According to MACE-MPA-0 (machine-learned potential), CrWVN3 in No. 156 has a bulk modulus of 290 GPa.